Q: What does PBEsol ΔSCF on HSE06 geometries give for an added P atom (bonded to 1 O at 1.65 Å and 2 Si at 2.30 to 2.31 Å; 0.5 Å into the Si from the interface) at a Si dangling bond (backed by two Si and one O) with P in place of the Si (charge 0; 0.5 Å into the Si from the interface) in a stack of Al2O3 on Si(001) (remark: atoms' shifts narrowly missed their lab check; one small model of the interface)?
A: The core-level P 2p3/2 binding energy (from the valence band maximum of Si, calibrated to one measured line) is 129.91 eV.